| formula | space group | system | observed | functional | ΔEf [eV/atom] |
|---|---|---|---|---|---|
| SbAsSe4 | Cm | - | - | r2SCAN+rVV10 | -0.1 |
| WAs2 | Cmc2_1 | without spin polarization | - | r2SCAN+rVV10 | 0.0 |
| InCsSiO4 | R-3 | - | - | r2SCANh | -2.3 |
| Sc2Be3Sr2SiO10 | R3m | - | - | r2SCAN meta-GGA | -3.2 |
| Sc2Zn2O5 | P2_1 | - | - | r2SCAN meta-GGA | -2.8 |
| Ni4Pb4O13 | F-43m | - | - | r2SCAN meta-GGA | -0.9 |
| PtNiZnMgS4 | Pmm2 | - | - | r2SCAN+rVV10 | -0.7 |
| P2Se5 | P-1 | without spin polarization | - | r2SCAN+rVV10 | 0.0 |
| Ca3Fe4Ru2Si6 | C2/m | - | - | r2SCAN meta-GGA | -0.5 |
| ScFe2SbS5 | P-1 | - | - | r2SCAN+rVV10 | -0.9 |
| MgZn3S4 | C2 | - | - | r2SCAN meta-GGA | -1.0 |
| Mo2Ta2C3 | R-3m | - | - | r2SCAN meta-GGA | -0.4 |
| AlPO4 | I-4 | - | AlPO4 (phase not stated): formation enthalpy -1733.8 kJ/mol (single crystal, 298 K) | r2SCAN+rVV10 | -2.8 |
| Ni3Zn4Cd2Mg12O21 | P-3m1 | - | - | r2SCAN+U | -2.3 |
| Sn3Sc2Ba | P-1 | - | - | r2SCAN meta-GGA | -0.7 |
| fluorite-type CoF2 | - | - | CoF2 (P42/mnm): formation enthalpy -692 kJ/mol (single crystal, 298 K) | r2SCAN+U | -2.3 |